First-principles data

Task: estimate the PBEsol result for a (1 0 0)-oriented surface of In2GaAs3 in I-4m2 (6.3 Å slab).
Answer: average nearest-neighbor distance 2.555 Å, distance between the top and bottom atomic planes of the slab 4.818 Å and smallest interatomic separation 2.468 Å